Simulation summary

Compound & Symmetry & Theory & Result \\
\hline
Sc8C3ON3 & R-3m, no. 166 & r²SCAN & worst-axis ρ0λ 27.6 ×10⁻¹⁶ Ω m² \\
LaAgGa2Al4 & P4/mmm & r²SCAN & worst-axis ρ0λ 32.8 ×10⁻¹⁶ Ω m² \\
NiAs-type molybdenum mononitride & - & r²SCAN & worst-axis ρ0λ 8.38 ×10⁻¹⁶ Ω m² \\
Ba2AgAl & R3m & r²SCAN+rVV10 & worst-axis ρ0λ 41.6 ×10⁻¹⁶ Ω m²; spin polarisation of the current 28 % \\
Sr-Rh-Zn compound SrRh2Zn3 & Cmcm, no. 63 & r²SCAN & worst-axis ρ0λ 29.4 ×10⁻¹⁶ Ω m² \\
Pd-Ag-Au compound PdAgAu & C2/m, no. 12 & r²SCAN & worst-axis ρ0λ 16.2 ×10⁻¹⁶ Ω m² \\
Y-Mg-In compound Y6MgIn5 & Cmmm, no. 65 & r²SCAN & worst-axis ρ0λ 37.7 ×10⁻¹⁶ Ω m² \\
Y-Fe-Al compound Y2Fe2Al & Immm, no. 71 & r²SCAN & worst-axis ρ0λ 30.2 ×10⁻¹⁶ Ω m² \\
V-W-Rh compound VWRh6 & P-6m2, no. 187 & r²SCAN & worst-axis ρ0λ 11.4 ×10⁻¹⁶ Ω m² \\
lanthanum palladium silicide La2PdSi3 & Fmmm, no. 69 & r²SCAN & worst-axis ρ0λ 26.0 ×10⁻¹⁶ Ω m² \\
Co2CuGa3 & P4/mmm & r²SCAN & worst-axis ρ0λ 22.6 ×10⁻¹⁶ Ω m² \\
LaPdIn2 & Cmcm & r²SCAN & worst-axis ρ0λ 18.1 ×10⁻¹⁶ Ω m² \\
Sr-Mg-Zn compound Sr5MgZn4 & P4/mmm, no. 123 & r²SCAN & worst-axis ρ0λ 19.9 ×10⁻¹⁶ Ω m² \\
Sc6C2O2N & C2/m, no. 12 & r²SCAN & worst-axis ρ0λ 31.8 ×10⁻¹⁶ Ω m² \\
calcium iron iridium phosphide CaFeIrP2 & I-4m2, no. 119 & r²SCAN & worst-axis ρ0λ 24.8 ×10⁻¹⁶ Ω m² \\
Ti3Bi & P21/m & r²SCAN & worst-axis ρ0λ 34.3 ×10⁻¹⁶ Ω m² \\